Calculated properties

Formula, System, Theory, Mean distance from Al to 2 N neighbours (for the defect's Al) [Å]
β-Si3N4, "Si antisite on the N site neighboring Al on the Si site, defect charge +2, C1 point symmetry", PBEsol at r2SCAN's lattice, 1.814